Calculated properties

We ran r²SCAN on HfRu$_{2}$V [Fm-3m] and found that its plasma energy is 3.40 eV, its Fermi-surface rms average of v$_{F}$ is 4.00 ×10⁵ m/s and its ρ$_{0}$ × λ is 19.5 ×10⁻¹⁶ Ω m².

We ran r2SCAN+U+rVV10 on BrClO$_{2}$V$_{2}$ [Pmm2] and found that its effective hole mass for density of states calculations is 5.3 m_e, its effective density of states for holes at room temperature is 3e+20 cm⁻³ and its energy separation to the next valence band of the same spin is 0.11 eV.